Computed values

At the DD-RSH-CAM level, a K-on-As substitution in monoclinic arsenic(III) selenide (on the 4e site with 3 Se neighbours at a mean 2.42 Å) shows a distance from the K atom to its nearest neighbour, Se (charge 0) of 3.14 Å, a displacement of the K atom from the lattice site (charge 0) of 1.07 Å, a distance from the K atom to its nearest neighbour, Se (charge -2) of 3.10 Å and a displacement of the K atom from the lattice site (charge -2) of 0.83 Å. At the r2SCAN+rVV10 level, K on Mg's site in MgZnSe2 (P-4m2) (an ordered alloy) (remark: this charge state isn't settled) shows a distance from the K atom to its nearest neighbour, Se (charge 0) of 2.86 Å and a displacement of the K atom from the lattice site (charge 0) of 0.46 Å. At the DD-RSH-CAM level, interstitial K in orthorhombic Sb2Se3 (Pnma) (remark: this charge state isn't settled) shows a distance from the K atom to its nearest neighbour, Se (charge -1) of 3.01 Å. At the DD-RSH-CAM level, K on Pb's site in rock-salt PbSe (Fm-3m) shows a distance from the K atom to its nearest neighbour, Se (charge -1) of 3.17 Å and a displacement of the K atom from the lattice site (charge -1) of 0.00 Å.